Calculations on the oxidative addition reaction Ru(CO)₃ + PH₃ → RuH(PH₂)(CO)₃ in the gas phase with ωB97X-D3(BJ) yield a P-H distance (broken bond, in the product) of 3.12 Å, a P-H Mayer bond order (broken bond, in the product) of 0.03, a Ru-P distance (new bond in the product) of 2.31 Å, a Ru-P Mayer bond order (new bond in the product) of 1.02, a Ru-H distance (new bond in the product) of 1.55 Å and a Ru-H Mayer bond order (new bond in the product) of 0.88.